Q: What does HSE06 on r2SCAN geometries give for a Ga atom (bonded to 5 O; 3.99 Å from the defect) at interstitial H (charge -1; as H on metal; nearest metals Ga at 1.7 Å, Zn at 1.7 Å, Ga at 3.0 Å, Ga at 3.1 Å and Ga at 3.2 Å) in gallium zinc oxide (amorphous, 5 Ga per 1 Zn) (remark: such values missed their lab check; a learned potential made the glass; usually not the lowest form at this charge; includes a lasting rearrangement of the glass)?
A: The C_Q(⁷¹Ga) is 15.3 MHz.

Q: What does DD-PBE0 + transition-state theory with r2SCAN prefactors give for H interstitial in an amorphous In-Si mixed oxide (In:Si = 5:1 by moles of metal) (155-atom cell, configuration 3) (remark: a learned potential made the glass; the activation energy is too high, to judge by measurements on In-Ga-Zn oxides)?
A: The log10 of the defect diffusion coefficient in cm²/s at 400 °C, with the Fermi level at the CBM and trapping at charge -1 is -12.2.

Q: What does PBEsol give for polar orthorhombic (Pca21) Hf0.5Zr0.5O2 with Sc on 12.5% of the cation sites and compensating vacancies on 3.12% of the O sites ((111) film at -2% biaxial strain, one quasi-random Hf14Zr14Sc4O62 cell, lowest unconstrained path found for polarization reversal in 32 formula units) (remark: not checked against measurements; the polar phase is strongly distorted)?
A: The ferroelectric switching barrier is 12.0 meV per formula unit.

Task: estimate the r2SCAN on r2SCAN+rVV10 geometries result for a Hf atom (bonded to 4 O, and to 2 Cu of the surface) of intact adsorbed Hf(OtBu)4 on bare Cu(111) slab (θ = 0.67 nm⁻²).
Answer: atoms-in-molecules (AIM) charge on Hf in the ground state 2.47 e, QTAIM charge of Hf in the presence of the core hole, including the hole's charge 2.36 e and adsorbate Bader electron gain in the core-hole state (overstates charge transfer) 0.84

Task: estimate the transition-state theory on rev-vdW-DF2//r2SCAN+rVV10 result for the etch step (*N)SiF3 + H(g) → *N• + SiHF3(g) (H• breaking the last Si-N back bond, from the Si side; once the site has reacted with 2 HF) on F/NH-terminated β-Si₃N₄(0001) (6.0 F/nm², 6.0 NH/nm²) (1.50 nm² supercell) (remark: r2SCAN+rVV10 missed its lab check on barriers; a lower path may exist; semilocal DFT tends to lower or remove radicals' barriers).
Answer: log10 of the reaction rate per free site in s⁻¹ from the gas phase at 1 Torr and 25 °C -4.7, log10 of the reaction rate per free site in s⁻¹ from the gas phase at 1 Torr and 250 °C -0.6 and log10 of the reaction rate per free site in s⁻¹ from the gas phase at 1 Torr and 600 °C 1.4

Q: What does RPBE at r2SCAN's lattice give for N on O's site next to Ti on In's site in bixbyite In2O3 (space group Ia-3) (charge +2, C1 symmetry, local vibrational mode: the highest of 2, mainly a stretch of O-N) (remark: its lab check passed, but had no case like this)?
A: The mode frequency (harmonic) is 796 cm-1.

Q: What does PBEsol on HSE06 geometries give for the In_Ga–v_Ga complex in beta-gallium(III) oxide (space group C2/m, no. 12) (charge -2, spin 1/2, on the Ga site with 4 O at a mean 1.84 Å and the Ga site with 6 O at a mean 2.00 Å, about Cs symmetry, nucleus: Ga with 4 O at 1.83 to 1.87 Å, 4.29 Å from the atom with the most spin)?
A: The ⁶⁹Ga quadrupolar coupling constant CQ is 13.7 MHz and the site spin magnetisation (Voronoi-cell integration) is 0.000 electrons.

Q: What does r²SCAN give for zirconium dioxide (ZrO₂) (space group Pca2₁, no. 29) (polar orthorhombic structure with a > c > b, pulled along [001], all other stress components relaxed to zero)?
A: The volume strain εV in tension at ε = 1% is 0.5 %, the volume strain εV in tension at ε = 2.5% is 1.4 %, the volume strain εV in tension at ε = 5% is 2.7 %, the volume strain εV in tension at ε = 6.2% is 3.3 %, the volume strain εV in tension at ε = 7.5% is 3.8 % and the volume strain εV in tension at ε = 7.9% is 3.9 %.